First-principles data

Task: estimate the r²SCAN-D4//ωB97X-D3(BJ) result for the gas-phase dissociative ionization e⁻ + SbMe2(NCO) → SbMe2 + NCO⁺ + 2 e⁻ (remark: not checked against measurements).
Answer: thermochemical reaction threshold ΔE(0 K) 15.13 eV

Q: What does r²SCAN-D4//ωB97X-D3(BJ) give for the gas-phase EI fragmentation pathway SF$_{2}$Cl + e⁻ → SFCl + F⁺ + 2e⁻ (remark: not checked against measurements)?
A: The thermochemical reaction threshold ΔE(0 K) is 20.06 eV.

Task: estimate the PBE0-D3(BJ)//ωB97X-D3(BJ) result for the gas-phase dissociative ionization e⁻ + GeH2(CO) → GeH2 + CO⁺ + 2 e⁻ (remark: not checked against measurements).
Answer: thermochemical reaction threshold ΔE(0 K) 14.89 eV

Q: What does PBE0-D3(BJ)//ωB97X-D3(BJ) give for the gas-phase EI fragmentation pathway TaFCl$_{4}$ + e⁻ → TaFCl$_{3}$ + Cl⁺ + 2e⁻ (remark: not checked against measurements)?
A: The thermochemical reaction threshold ΔE(0 K) is 16.80 eV.

Q: What does ωB97M-V//ωB97X-D3(BJ) give for dissociative ionization of gas-phase RuClBr$_{2}$ by electron impact to give RuClBr⁺ + Br + 2e⁻ (remark: not checked against measurements)?
A: The thermochemical reaction threshold ΔE(0 K) is 11.34 eV.

Q: What does ωB97M-V//ωB97X-D3(BJ) give for the gas-phase ion-pair formation e⁻ + SiEtCl → SiEt⁺ + Cl⁻ + e⁻ (remark: not checked against measurements)?
A: The thermochemical reaction threshold ΔE(0 K) is 7.63 eV.

Q: What does B2GP-PLYP-D3(BJ)//ωB97X-D3(BJ) give for dissociative electron attachment to gas-phase NbH$_{5}$ yielding H⁻ and NbH$_{4}$ (remark: not checked against measurements)?
A: The thermochemical reaction threshold ΔE(0 K) is 1.79 eV.

Q: What does r²SCAN-D4//ωB97X-D3(BJ) give for the reaction Ni(NH$_{2}$)(g) + e⁻ → Ni⁺(g) + NH$_{2}$(g) + 2e⁻ (remark: not checked against measurements; the double hybrid and the other functionals disagree)?
A: The thermochemical reaction threshold ΔE(0 K) is 11.08 eV.

Q: What does PBE0-D3(BJ)//ωB97X-D3(BJ) give for the gas-phase dissociative ionization e⁻ + ClCN → CCl⁺ + N + 2 e⁻ (parent molecule: cyanogen chloride)?
A: The thermochemical reaction threshold ΔE(0 K) is 16.96 eV.

Task: estimate the ωB97M-V//ωB97X-D3(BJ) result for the gas-phase dissociative electron attachment e⁻ + InMe(NH3) → InMe⁻ + NH3 (remark: not checked against measurements).
Answer: thermochemical reaction threshold ΔE(0 K) 0.22 eV

Q: What does ωB97M-V//ωB97X-D3(BJ) give for the gas-phase reaction e + Si(NH$_{2}$) → NH$_{2}$⁺ + Si + 2e (remark: not checked against measurements)?
A: The thermochemical reaction threshold ΔE(0 K) is 15.54 eV.

Q: What does r²SCAN-D4//ωB97X-D3(BJ) give for the gas-phase dissociative electron attachment e⁻ + ScCl2(OEt) → ScCl2 + OEt⁻ (remark: not checked against measurements)?
A: The thermochemical reaction threshold ΔE(0 K) is 3.48 eV.

Q: What does PBE0-D3(BJ)//ωB97X-D3(BJ) give for the electron-induced dipolar dissociation of gaseous IrOBr$_{4}$ into O⁻ and IrBr$_{4}$⁺ (remark: not checked against measurements)?
A: The thermochemical reaction threshold ΔE(0 K) is 10.30 eV.

Q: What does CCSD(T)//ωB97X-D3(BJ) give for the gas-phase dissociative ionization e⁻ + FeBr → Fe + Br⁺ + 2 e⁻ (remark: not checked against measurements; includes a large, rough spin-orbit shift; a ground state's spin is unsure)?
A: The thermochemical reaction threshold ΔE(0 K) is 14.50 eV.

Q: What does r²SCAN-D4//ωB97X-D3(BJ) give for the reaction SeO$_{2}$(OH)$_{2}$(g) + e⁻ → SeO$_{2}$(OH)⁺(g) + OH⁻(g) + e⁻ (remark: not checked against measurements)?
A: The thermochemical reaction threshold ΔE(0 K) is 11.33 eV.

Q: What does B2GP-PLYP-D3(BJ)//ωB97X-D3(BJ) give for dissociative electron capture by gaseous NiOI to give NiO⁻ and atomic iodine (remark: not checked against measurements; a ground state's spin is unsure)?
A: The thermochemical reaction threshold ΔE(0 K) is 0.60 eV.

Task: estimate the CCSD(T)//ωB97X-D3(BJ) result for the gas-phase dissociative electron attachment e⁻ + SnHEt → SnH + C2H5⁻ (remark: not checked against measurements).
Answer: thermochemical reaction threshold ΔE(0 K) 2.36 eV

Q: What does ωB97M-V//ωB97X-D3(BJ) give for the gas-phase dissociative ionization e⁻ + IrMeCl → IrCl⁺ + CH3 + 2 e⁻ (remark: not checked against measurements; a ground state's spin is unsure)?
A: The thermochemical reaction threshold ΔE(0 K) is 11.62 eV.

Q: What does PBE0-D3(BJ)//ωB97X-D3(BJ) give for loss of neutral Pd(O$_{2}$CH) on electron ionization of gaseous Pd(O$_{2}$CH)$_{2}$ to leave a rearranged O$_{2}$CH⁺ cation and 2 free electrons (remark: not checked against measurements)?
A: The thermochemical reaction threshold ΔE(0 K) is 10.88 eV.

Q: What does ωB97M-V//ωB97X-D3(BJ) give for the gas-phase EI fragmentation pathway AsHCl$_{2}$ + e⁻ → AsCl$_{2}$ + H⁺ + 2e⁻ (remark: not checked against measurements)?
A: The thermochemical reaction threshold ΔE(0 K) is 16.19 eV.

Task: estimate the ωB97M-V//ωB97X-D3(BJ) result for dissociative electron capture by InCl$_{2}$(NSi$_{2}$H$_{6}$) in the gas phase giving InCl$_{2}$ + NSi$_{2}$H$_{6}$⁻ (remark: not checked against measurements).
Answer: thermochemical reaction threshold ΔE(0 K) 0.25 eV

Task: estimate the B2GP-PLYP-D3(BJ)//ωB97X-D3(BJ) result for the gas-phase dissociative ionization e⁻ + Mo(CO)2 → Mo(CO)⁺ + CO + 2 e⁻ (remark: not checked against measurements; a ground state's spin is unsure).
Answer: thermochemical reaction threshold ΔE(0 K) 8.38 eV

Q: What does CCSD(T)//ωB97X-D3(BJ) give for the gas-phase dissociative electron attachment e⁻ + AgCl(CNMe) → AgCl⁻ + CNMe (CNMe: methyl isocyanide) (remark: not checked against measurements)?
A: The thermochemical reaction threshold ΔE(0 K) is 0.16 eV.

Q: What does r²SCAN-D4//ωB97X-D3(BJ) give for the gas-phase dissociative ionization e⁻ + Hf(EtCp)(NMe2)2 → Hf(EtCp)(NMe2)⁺ (rearranged) + NMe2 + 2 e⁻ (remark: not checked against measurements)?
A: The thermochemical reaction threshold ΔE(0 K) is 8.87 eV.